First-principles data

| Compound | Symmetry | Method | Calculated band gap E_g [eV] |
|---|---|---|---|
| ordered Ba0.5Sr0.5O | R-3m, rhombohedral | DFT-r2SCAN | 3.03 |